We ran ωB97M-V//ωB97X-D3(BJ) on the gas-phase dissociation SnMe(NMe2)3⁺ → SnMe(NMe2)2 + NMe2⁺ (rearranged) (remark: not checked against measurements) and found that its dissociation energy at 0 K is 1.29 eV.

We ran PBEsol on HSE06 geometries on the complex formed by sodium in an interstitial position and zinc at a substitutional site in c-silicon (charge 0, spin 1/2, about Cs symmetry, nucleus: Si with 4 Si at 2.35 to 2.36 Å, 3.75 Å from the atom with the most spin, mean of 2 alike) (remark: probably depends on the cell's size) and found that its integrated spin magnetization in the atom's Voronoi volume is 0.029 electrons.

We ran CCSD(T)//ωB97X-D3(BJ) on the exchange reaction TiF4(g) + Ga(CH3)3(g) → Ti(CH3)F3(g) + Ga(CH3)2F(g) (remark: not checked against measurements; DFT didn't confirm the whole path; its basis overbinds saddles with such heavy atoms, so the barrier is probably too low) and found that its ΔHTS (298 K, singlet, step 1 of 2, vs. separated reactants) is -11.4 kJ/mol.

When a random atom in amorphous In-Ga-Zn oxide (In:Ga:Zn = 1:3:2) (defect-free) is calculated with LAK ΔSCF on r2SCAN geometries (remark: not checked against measurements; a learned potential made the glass), the In 3d ⟨ΔEb⟩ over 16 sites (zero at the mean In binding energy of the film without defects) is -0.08 eV, the lowest of 16 site-resolved indium 3d binding-energy shifts, with the indium mean in the defect-free film taken as zero is -0.52 eV, the In 3d binding energy minus its mean over In atoms in the defect-free film, highest of 16 sites is 0.51 eV, the 1σ spread of the In 3d core-level binding-energy shift over 16 sites is 0.28 eV, the ΔEB(In 3d) relative to the In average in the defect-free film (mean of the 9 sites coordinated to 5 O) is -0.01 eV and the ΔEB(In 3d) relative to the In average in the defect-free film (mean of the 6 sites coordinated to 6 O) is -0.20 eV.

When the product complex of the gas-phase oxygen transfer IrCp + N2O → IrOCp + N2 (multiplicity = 3) is calculated with ωB97X-D3(BJ), the α minus β electron population on the first reactant's atoms is 1.00.

We ran r2SCAN+rVV10//rev-vdW-DF2 on HCOOH* → CHOH* + O* on Ru(10-15) precovered with 8.9 O/nm² (lateral cell area: 1.35 nm²) (remark: not checked against measurements; the layer rearranges into a higher form than its reference, and a lower one may exist; the search may have missed a lower arrangement of the layer) and found that its energy change of the surface reaction, each species adsorbed on its own is 0.82 eV.

When interstitial H in amorphous In-W-Zn oxide (In:W:Zn = 3:1:2) (155-atom sample no. 6) is calculated with r2SCAN + transition-state theory (remark: a learned potential made the glass; the activation energy is too high, to judge by measurements on In-Ga-Zn oxides), the base-10 logarithm of the defect diffusivity in cm²/s at 100 °C in the +1 charge state is -17.8, the base-10 logarithm of the defect diffusivity in cm²/s at 200 °C in the +1 charge state is -14.3, the base-10 logarithm of the defect diffusivity in cm²/s at 300 °C in the +1 charge state is -12.1 and the base-10 logarithm of the defect diffusivity in cm²/s at 400 °C in the +1 charge state is -10.5.

We ran r2SCAN on HSE06 geometries on the complex formed by titanium substituting for magnesium and gallium substituting for magnesium in rock-salt magnesium oxide (charge 0, spin 1/2, about C2v symmetry, nucleus: O with 5 Mg at 2.01 to 2.16 Å and 1 Ga at 2.24 Å, 3.5 Å from the atom with the most spin, mean of 2 alike) (remark: this charge is never the stable one) and found that its ¹⁷O quadrupole coupling constant is 0.64 MHz and its integrated spin magnetization in the atom's Voronoi volume is -0.005 electrons.

We ran DD-r2SCAN on the complex formed by a silicon-on-carbon antisite and magnesium substituting for silicon in 4H-silicon carbide (quasi-cubic (k) C and Si sites, total magnetic moment 1 μ_B for q = +1 and 0 μ_B for q = 0, metastable configuration for q = +1) (remark: one charge is never the lowest (negative U); such values missed their lab check) and found that its vertical PL energy, conduction band electron captured by the defect at q = +1 is 2.67 eV, its E_opt (vertical), electron photoionization to the conduction band from charge 0 is 3.15 eV, its vertical emission energy for radiative capture of a hole by the defect in charge state 0 is 0.36 eV and its vertical absorption energy for exciting a valence band electron to the defect at charge +1 is 0.83 eV.

We ran G0W0@ωB97X-D3(BJ)//ωB97X-D3(BJ) on gaseous RhCl2 (name: rhodium dichloride) (remark: not checked against measurements) and found that its binding energy of occupied level 7 counted down from the HOMO, degenerate levels counted once is 12.3 eV, its binding energy of occupied level 8 counted down from the HOMO, degenerate levels counted once is 12.5 eV, its binding energy of occupied level 9 counted down from the HOMO, degenerate levels counted once is 12.7 eV, its binding energy of occupied level 10 counted down from the HOMO, degenerate levels counted once is 14.3 eV, its binding energy of occupied level 11 counted down from the HOMO, degenerate levels counted once is 14.4 eV and its binding energy of occupied level 12 counted down from the HOMO, degenerate levels counted once is 15.5 eV.

When the gas-phase ion-pair formation e⁻ + Sn(tBu)(NMe2)2 → Sn(tBu)(NMe2)⁻ + NMe2⁺ (rearranged) + e⁻ is calculated with ωB97M-V//ωB97X-D3(BJ) (remark: not checked against measurements), the minimum energy thermochemically required for the reaction at 0 K is 6.30 eV.

When an O atom (bonded to 4 In; to 3 In without the defect; 3.73 Å from the defect) at interstitial H (charge -1; as a hydroxyl; nearest metals In at 2.6 Å, In at 2.6 Å, In at 2.7 Å, Ga at 3.1 Å and In at 3.1 Å) in amorphous In-Ga-Zn oxide (In:Ga:Zn = 4:1:1) is calculated with r²SCAN (remark: such values missed their lab check; a learned potential made the glass; metals trap two of the electrons, and in HSE06 such forms are almost never as stable as charge +1; includes a lasting rearrangement of the glass), the oxygen-17 quadrupolar coupling C_Q is 2.65 MHz and the EFG asymmetry parameter η is 0.38.

When an O atom (neighbours Zn at 1.95 Å (which has 4 O), Zn at 2.05 Å (5 O), In at 2.14 Å (4 O), In at 2.27 Å (6 O); 1.93 Å from the defect) at an O vacancy (charge +2; the missing O was bonded to 1 In and 3 Zn; nearest metals Zn at 2.3 Å, In at 2.3 Å, Zn at 2.6 Å, Zn at 2.7 Å and Zn at 2.7 Å) in amorphous In-Zn oxide (In:Zn = 1:3) is calculated with LAK with a full core hole on r2SCAN geometries (remark: such values missed their lab check; a learned potential made the glass), the O K-edge XANES onset shift (same atom, with defect minus without) is -0.33 eV and the centre-of-gravity shift of the O K-edge absorption spectrum with respect to the same atom in the defect-free cell is -0.18 eV.

When the complex formed by strontium substituting for zirconium and chlorine substituting for oxygen in monoclinic zirconia (charge +3, on the O site with 3 Zr at 2.05 to 2.16 Å, atom: Cl with 4 O at 1.71 to 2.11 Å, 3 Zr at 2.55 to 3.11 Å and 1 Sr at 3.09 Å, part of the defect) is calculated with r²SCAN, the ground-state partial charge on chlorine from Bader analysis is 0.78 e.

When Mn diffusion along the coherent interface of Cu(111) with two sheets of h-BN (matched at 1:1 surface cells, rotated by 0°, BN strained by 0.7% and 0.7%) is calculated with rev-vdW-DF2 (remark: the same calculation in r2SCAN missed its lab check; an idealized interface), the ΔE_sub of Mn relative to the most stable Mn state there is 0.00 eV, the excess energy of the Mn_Cu–V_Cu defect complex over the most favorable Mn state there is 0.82 eV and the energy difference between the Mn interstitial or interstitialcy and the most stable state of Mn there is 1.21 eV.

We ran GGA-PBEsol on the band of the rock of SiH3 bonded to Si (mixed with the motion of the slab's own bonds; 4 modes per cell) at the reacting site after the step Si2H6(g) → SiH3* + SiH3* (at the two atoms of one dimer (bare Si and bare Si)) on otherwise H-covered Si0.5Ge0.5(001)-2×1 (2.5 nm² cell) (remark: not checked against measurements; the product may have lower forms) and found that its infrared band strength per cell for out-of-plane polarisation is 0.8 km/mol.

When an ordered monolayer of the thiol C11H22S (R-SH → RS* + ½ H2, R = undec-10-enyl) on unmodified silver (111) (molecular coverage 4.63 nm⁻², 1 per periodic cell) is calculated with BEEF-vdW on rev-vdW-DF2 geometries (remark: this kind of calculation missed its lab check; without the metal adatoms that real thiolates bind; such changes were mostly too negative), the change in work function after coating (Δφ) is 0.00 eV.

We ran r²SCAN on an O atom (bonded to 3 Ga; 2.88 Å from the defect) at an O vacancy holding two H (charge +2; as one H on metal and a hydroxyl; the missing O was bonded to 3 Ga; nearest metals Ga at 1.7 Å, Ga at 2.1 Å, Ga at 2.9 Å, Ga at 3.3 Å and Ga at 3.4 Å) in amorphous form of Ga2O3 (remark: such values missed their lab check; a learned potential made the glass) and found that its oxygen-17 quadrupolar coupling C_Q is 5.60 MHz and its EFG asymmetry parameter η is 0.25.

When gaseous GeCl2Br2 (name: dibromodichlorogermane) is calculated with binary-encounter-Bethe (BEB) theory on Hartree-Fock orbitals with an ωB97M-V threshold (remark: this method missed its lab check), the σ_max (total electron-impact ionization) is 15.9 Å².

We ran r2SCAN on HSE06 geometries on the complex formed by titanium substituting for silicon and carbon substituting for silicon in beta-silicon nitride (charge -1, spin 1/2, about Cs symmetry, nucleus: Si with 4 N at 1.73 to 1.74 Å, 4.74 Å from the atom with the most spin) and found that its integrated spin magnetization in the atom's Voronoi volume is 0.002 electrons.

When the gas-phase reaction In(NMe2)2(OH) → In(NMe2)2 + OH is calculated with a collision-limit estimate on r2SCAN-D4//PBE0-D3(BJ) (remark: not checked against measurements), the log10 of the upper limit to the high-pressure-limit rate constant (s⁻¹) at 300 °C is -11.7.

When solid Er(iPr-guan)3 (molecular crystal, space group P-1, 2 formula units per primitive cell) is calculated with rev-vdW-DF2, the lowest optical phonon frequency at q = 0 is 27 1/cm.

We ran PBEsol on r2SCAN geometries on the model's only Ta atom bonded to four O in the amorphous Ta2O5 in a stack of Ta2O5 (amorphous) contacted on both sides by TiN(001) (remark: atoms' shifts narrowly missed their lab check; one small model of the interface; the shift's zero is unsure by a few tenths of an eV) and found that its initial-state Ta 4f binding-energy shift (relative to the mean line 3 to 5.5 Å from the metal in the amorphous Ta2O5) is -0.84 eV.

We ran r2SCAN with half a core hole on an O atom (neighbours Ga at 1.79 Å (which has 4 O), Zn at 1.94 Å (5 O), Zn at 1.95 Å (4 O)) in amorphous Ga-Zn oxide (Ga:Zn = 1:1) (defect-free, quenched sample 2, 1 eV broadening, energy scale calibrated to ZnO's measured peak) (remark: such values missed their lab check; a learned potential made the glass) and found that its O K-edge XANES onset energy at σ = 0.25 Mb is 532.13 eV, its centroid energy of the O K-edge absorption spectrum between 528 and 548 eV is 538.98 eV, its O K-edge NEXAFS peak position (1st of 3) is 535.8 eV, its E_peak (O K-edge XAS, 2nd of 3 peaks) is 538.1 eV and its energy of the 3rd of 3 peaks in the O K-edge XAS spectrum is 543.3 eV.